Simulation summary

Formula; Functional; Remark; Result
4H-SiC channel with an a-HfMgO₃ dielectric; r2SCAN with hybrid band edges; a learned potential made the glass; hole barrier 2.394 eV
YGa0.5Sc0.5O3/PbSn0.25Ti0.75O3 on SrTiO3(001); a dielectric-dependent hybrid with spin–orbit coupling; -; "hole barrier from the first layer into the second -1.140 eV; computed first layer's gap 6.935 eV; computed second layer's gap 2.545 eV"